First-principles data

At the SCAN level, Sn$_4$SSe$_3$ [Pm, monoclinic] (remark: doubtful: it includes the strain energy of another functional's geometry) shows a formation energy of -0.42 eV per atom.